{"compound": "tetragonal Al3 Mn1 Ti4", "space_group": "P4/mmm", "method": "r2SCAN", "absorption of a small sphere in water (400 to 700 nm) [μm²/μm³]": 12, "absorption of a small sphere in water (700 to 1350 nm) [μm²/μm³]": 4.6}
{"compound": "CaYMg2", "space_group": "P4/mmm", "method": "r2SCAN", "states at the Fermi level per eV per atom of its element (Ca 3d)": 0.68, "states at the Fermi level per eV per atom of its element (Y 4d)": 1.03}
{"compound": "monoclinic C5H4CuN2O4", "space_group": "P21/c", "method": "r2SCAN+rVV10", "hole mass (along b) [m_e]": 1.8, "hole mass (along c) [m_e]": 2.0}
{"compound": "tetragonal Co5 Fe1 Ni2", "space_group": "I4/mmm", "method": "r2SCAN", "bulk modulus [GPa]": 206}